When Cd4 Mg1 Se2 Te3 in I-4m2, tetragonal (uniaxial [110] strain of +0.75%) is calculated with LDA, the mean electron effective mass is 0.06 m_e. When GaAl3O6 in R3 (+5.4% shear strain between [11-20] and [0001]) is calculated with PBEsol, the mean electron effective mass is 0.38 m_e. We ran r2SCAN on O1 S1 Zr1 in F-43m, cubic and found that its mean electron effective mass is 0.54 m_e. We ran PBE on Ba1 O6 Sr1 Ti2 in I4mm, tetragonal ((001)-plane biaxial strain: +1.2%) and found that its mean electron effective mass is 0.62 m_e. When high cristobalite (SiO2) (uniaxial [001] strain of -2.4%) is calculated with PBE, the mean electron effective mass is 0.59 m_e. Experiment gives SiO2 (amorphous) an electron mass of 0.5 m_e (film, tunnelling effective mass, thermally grown thin oxide, Fowler-Nordheim tunnelling). We ran r2SCAN on Al5 As2 P3 in R3m, rhombohedral (same cell size and shape as Ga5P3As2) and found that its mean electron effective mass is 0.33 m_e. When Ba3 Hf1 O9 Ti2 in Pmm2, orthorhombic ((100)-plane biaxial strain: -2.4%) is calculated with r2SCAN, the mean electron effective mass is 1.33 m_e. When O3 Ru1 Ti1 in R3c, rhombohedral (at p = 7.5 GPa) is calculated with GLLB-SC, the mean electron effective mass is 1.72 m_e. We ran PBE on Ge1 O2 in Cc, monoclinic ((001)-plane biaxial strain: -1.5%) and found that its mean electron effective mass is 0.49 m_e. When SrPbHfTiO6 in Pmmm is calculated with PBE, the mean electron effective mass is 0.77 m_e. When YInGa2O6 in P-3m1 (+3% biaxial strain in the (0001) plane) is calculated with LAK, the mean electron effective mass is 0.34 m_e. We ran r2SCAN on O6 W1 Y2 in Cmce, orthorhombic (remark: doubtful) and found that its mean electron effective mass is 0.47 m_e. When GaAl2N3 in P63mc (+5.4% shear strain between [1-100] and [0001]) is calculated with PBE+D4, the mean electron effective mass is 0.25 m_e. When Ge1 Mg2 O6 Si1 in Cm, monoclinic (+2.25% [010]/[100] shear strain) is calculated with LDA, the mean electron effective mass is 0.37 m_e. We ran LDA on InCu7O4 in C2/m and found that its mean electron effective mass is 0.18 m_e. When Ga1 In3 P4 in P-43m, cubic ((111)-plane biaxial strain: +1.2%) is calculated with PBE, the mean electron effective mass is 0.04 m_e.